1. ordered SnSe<sub>0.4</sub>Te<sub>0.6</sub> in R-3m, #166, -2.4% uniaxial strain along [0001]: DFT (LDA) energy relative to the unstrained cell 2.454 meV/atom, uniaxial stress, positive in tension -1.113 GPa
2. TiB in Pnma, +2% biaxial strain in the (001) plane: PET-MAD-S 1.6 (machine-learned potential) energy relative to the unstrained cell 10.72 meV/atom, mean in-plane stress, positive in tension 7.859 GPa
3. B20 cobalt monogermanide in P2<sub>1</sub>3, #198, +1.8% shear strain between [001] and [110]: PET-OMat-S+D3(BJ) (machine-learned potential) energy relative to the unstrained cell 1.118 meV/atom, shear stress 1.672 GPa
4. AgAl<sub>3</sub> in P4/mmm, #123, -1% biaxial strain in the (001) plane: PET-OMAD-S (machine-learned potential) energy relative to the unstrained cell 1.850 meV/atom, mean in-plane stress, positive in tension -1.870 GPa
5. In6P5As in C222, -1.2% biaxial strain in the (001) plane: SevenNet-0 (machine-learned potential) energy relative to the unstrained cell 2.247 meV/atom, mean in-plane stress, positive in tension -1.121 GPa
6. InGaAl2P4 in P3m1, +1.5% biaxial strain in the (0001) plane: GFN1-xTB (tight binding) energy relative to the unstrained cell 4.453 meV/atom, mean in-plane stress, positive in tension 2.033 GPa
7. ordered Ge<sub>0.6</sub>Si<sub>0.4</sub> in R3m, #160, -1.6% biaxial strain in the (0001) plane: PET-OMAD-S (machine-learned potential) energy relative to the unstrained cell 5.814 meV/atom, mean in-plane stress, positive in tension -2.772 GPa
8. 3R-moly disulfide in R3m, #160, +1% uniaxial strain along [0001]: GFN1-xTB (tight binding) (remark: doubtful: it relaxed to a cell whose proportions differ from the given one's by over 8%) energy relative to the unstrained cell 0.386 meV/atom, uniaxial stress, positive in tension 0.662 GPa
9. IrCoGeSi in P2<sub>1</sub>, #4, -0.75% uniaxial strain along [100]: PET-OMat-S (machine-learned potential) energy relative to the unstrained cell 0.382 meV/atom, uniaxial stress, positive in tension -1.221 GPa
10. Hf2Au in I4/mmm, +1.5% biaxial strain in the (001) plane, other dimensions held: PET-MAD-S 1.6 (machine-learned potential) energy relative to the unstrained cell 6.817 meV/atom, mean in-plane stress, positive in tension 3.512 GPa
11. Co3Ni2Si10 in Immm, -1% biaxial strain in the (100) plane: DFT-PBE energy relative to the unstrained cell 2.862 meV/atom, mean in-plane stress, positive in tension -3.281 GPa
12. HfTaC<sub>2</sub> in Pm, #6, +4.5% shear strain between [001] and [010]: PET-MAD-S 1.6 (machine-learned potential) energy relative to the unstrained cell 14.68 meV/atom, shear stress 9.028 GPa
13. AlPS<sub>2</sub>Te<sub>2</sub> in C2, #5, +3% biaxial strain in the (001) plane, other dimensions held: PBE+D3(BJ) energy relative to the unstrained cell 4.240 meV/atom, mean in-plane stress, positive in tension 0.784 GPa
14. Pd<sub>2</sub>Ni<sub>2</sub>SiGe<sub>3</sub> in Pm, #6, -3% biaxial strain in the (001) plane: PET-OMat-S (machine-learned potential) energy relative to the unstrained cell 15.15 meV/atom, mean in-plane stress, positive in tension -5.480 GPa
15. VCoSi in Pnma, #62, +1% biaxial strain in the (001) plane: PET-OMAD-S (machine-learned potential) energy relative to the unstrained cell 2.732 meV/atom, mean in-plane stress, positive in tension 3.705 GPa
16. B1 sodium bromide, +1.5% biaxial strain in the (111) plane, other dimensions held: PBE+SOC energy relative to the unstrained cell 1.947 meV/atom, mean in-plane stress, positive in tension 0.693 GPa